Simulation summary

At the transition-state theory on r²SCAN+rVV10 level, the reaction [C2H3O2]* + AlMe2(OiPr) → Me* + [C2H3O2]AlMe(OiPr)* (AlMe2(OiPr) = isopropoxodimethylaluminium) at a full inhibitor layer of acetic acid (bound by AcOH → C2H3O2* + ½ H2; 6.7 per nm²), less one molecule per cell, on Cu(111) (clean surface) (1.48 nm² supercell, gas pressure 10 Pa) (remark: not checked against measurements; the product can fall back, so it assumes a further step that takes 1 s; with estimated vibrations) shows a log10 of the net rate per site in s⁻¹ at 150 °C, ignoring competing reactions of 4.3, a log10 of the net rate per site in s⁻¹ at 250 °C, ignoring competing reactions of 4.3 and a log10 of the net rate per site in s⁻¹ at 350 °C, ignoring competing reactions of 3.2.
According to transition-state theory on r²SCAN+rVV10, the reaction Mo(CO)6 → Mo(CO)5* + CO at a full inhibitor layer of HCOOH (bound by HCOOH + OH* → CHO2* + H2O; 4.1 per nm²), less one molecule per cell, on a-SiO2 slab with 4.1 surface OH per nm² (1.45 nm² supercell, gas pressure 10 Pa) (remark: not checked against measurements; one patch of a glass that a learned potential made; the slab has a lower form; with estimated vibrations) has a log10 of the net rate per site in s⁻¹ at 150 °C, ignoring competing reactions of -12.1, a log10 of the net rate per site in s⁻¹ at 250 °C, ignoring competing reactions of -9.7 and a log10 of the net rate per site in s⁻¹ at 350 °C, ignoring competing reactions of -8.0.
At the transition-state theory on optB88-vdW//r²SCAN+rVV10 level, the reaction MoOCl4 → MoOCl3* + Cl* at a full inhibitor layer of butanethiol (bound by BuSH → C4H9S* + ½ H2; 5.6 per nm²), less one molecule per cell, on bare TiN(100) surface (1.78 nm² supercell, gas pressure 10 Pa) (remark: not checked against measurements; from a constrained structure, not a true saddle; other bonds change too; the adsorbed precursor is ionized, so this holds only at about one per cell; the inhibitors move aside, over an unknown barrier; the product can fall back, so it assumes a further step that takes 1 s; the reference layer relaxed to a lower form; the top may be a constrained point on the way into the layer; with estimated vibrations) shows a log10 of the net rate per site in s⁻¹ at 250 °C, ignoring competing reactions of 1.2, a log10 of the net rate per site in s⁻¹ at 400 °C, ignoring competing reactions of -2.2 and a log10 of the net rate per site in s⁻¹ at 550 °C, ignoring competing reactions of -4.5.
According to transition-state theory on ωB97M-V//r²SCAN+rVV10, the reaction O-H* + HfCp2Me2 → O-Hf(C5H5)2Me* + CH4 (HfCp2Me2 = bis(cyclopentadienyl)dimethylhafnium) at a full inhibitor layer of (dimethylamino)trimethylsilane (bound by SiMe3(NMe2) + H* → SiC3H9* + C2H7N; 2.5 per nm²), less one molecule per cell, on amorphous HfO2 with 6.7 OH per nm² (1.19 nm² cell, gas at 10 Pa) (remark: not checked against measurements; one patch of a glass that a learned potential made; with estimated vibrations) has a log10 of the net rate per site in s⁻¹ at 150 °C, ignoring competing reactions of -5.5, a log10 of the net rate per site in s⁻¹ at 250 °C, ignoring competing reactions of -4.8 and a log10 of the net rate per site in s⁻¹ at 350 °C, ignoring competing reactions of -4.4.
According to transition-state theory on rev-vdW-DF2//r²SCAN+rVV10, the reaction RuO4 → RuO4* (in which the surface's Si-N bond parts) at a full inhibitor layer of butanoic acid (bound by nPrCOOH + NH2* → C4H7O2* + NH3; 4.3 per nm²), less one molecule per cell, on amorphous Si3N4 surface with 4.3 NH2 nm⁻² and 4.3 NH nm⁻² (1.16 nm² supercell, gas pressure 10 Pa) (remark: not checked against measurements; from a constrained structure, not a true saddle; its edge-sharing tetrahedra may be unusually reactive; one patch of a glass that a learned potential made; other bonds change too; the final products' energy is unknown; the slab has a lower form; with estimated vibrations) has a log10 of the net rate per site in s⁻¹ at 150 °C, ignoring competing reactions of -50.4, a log10 of the net rate per site in s⁻¹ at 250 °C, ignoring competing reactions of -40.6 and a log10 of the net rate per site in s⁻¹ at 350 °C, ignoring competing reactions of -33.9.
At the transition-state theory on optB88-vdW//r²SCAN+rVV10 level, the reaction C6H9* + H2 → hexyne + H* at a full inhibitor layer of 3-hexyne (bound by hexyne → C6H9* + ½ H2; 3.4 per nm²) on W(110) (clean surface) (1.48 nm² supercell, gas pressure 10 Pa) (remark: r2SCAN+rVV10 missed its lab check on layers' densities and losses; a barrierless path may exist; a higher saddle may lie on the way; the loss may only thin the layer; the saddle may be that of another motion) shows a log10 of the net rate per site in s⁻¹ at 150 °C, ignoring competing reactions of -24.6, a log10 of the net rate per site in s⁻¹ at 250 °C, ignoring competing reactions of -16.5, a log10 of the net rate per site in s⁻¹ at 350 °C, ignoring competing reactions of -12.3 and a log10 of the net rate per site in s⁻¹ at 450 °C, ignoring competing reactions of -9.3.
According to transition-state theory on optB88-vdW//r²SCAN+rVV10, the reaction [CH3S]* + HfCp(NMe2)3 → NMe2* + [CH3S]Hf(C5H5)(NMe2)2 (HfCp(NMe2)3 = (cyclopentadienyl)tris(dimethylamido)hafnium) at a full inhibitor layer of methanethiol (bound by MeSH → CH3S* + ½ H2; 6.3 per nm²), less one molecule per cell, on Ru(0001) (clean surface) (1.57 nm² supercell, gas pressure 10 Pa) (remark: not checked against measurements; an unconfirmed saddle; the separated products may be too high; with estimated vibrations) has a log10 of the net rate per site in s⁻¹ at 150 °C, ignoring competing reactions of -25.2, a log10 of the net rate per site in s⁻¹ at 250 °C, ignoring competing reactions of -21.7 and a log10 of the net rate per site in s⁻¹ at 350 °C, ignoring competing reactions of -19.3.
At the transition-state theory on optB88-vdW//r²SCAN+rVV10 level, the reaction H2 → H* + H* (on the surface's metal atoms) on 0.50 ML O/Mo(110) in the (2×1) phase (3-fold hollow sites) (1.12 nm² supercell, gas pressure 10 Pa) (remark: r2SCAN+rVV10 missed its lab check on barriers; assumes that the H is carried off) shows a log10 of the net rate per site in s⁻¹ at 150 °C, ignoring competing reactions of 1.7, a log10 of the net rate per site in s⁻¹ at 250 °C, ignoring competing reactions of 1.9, a log10 of the net rate per site in s⁻¹ at 350 °C, ignoring competing reactions of 2.0 and a log10 of the net rate per site in s⁻¹ at 450 °C, ignoring competing reactions of 2.1.